First-principles data

Crystal	Symmetry	Functional	ΔEf [eV atom⁻¹]
CuSiS2Se	C2/m	rev-vdW-DF2	-0.43